Calculated properties

[SG4] CaHg₂ in Imma: mean atomic volume = 24.4 Å³/atom
[HSE06+D3(BJ)] Au₄S₄IBr₃ in P1: mean atomic volume = 24.8 Å³/atom
[vdW-DF2] LaPt₂Ga in R-3m: mean atomic volume = 23.2 Å³/atom
[vdW-DF3-opt1] Ga₂Al₃Bi₅ in I-4m2: mean atomic volume = 32.3 Å³/atom